Computed values

compound & case & method & remark & segregation energy referenced to an interstitial site in bulk NiAl (negative values favor segregation) [eV] \\
\hline
F interstitial at the coincidence-lattice interface between NiAl(110) and bilayer graphene & most stable interstitial site, one solute atom per 1.04 nm², matched at 9:20 surface cells, rotated by 30°, graphene strained by 0.8% and -1.2% & r2SCAN+rVV10 & not checked against measurements; an idealized interface, with no sites tried inside the graphene & -3.58 \\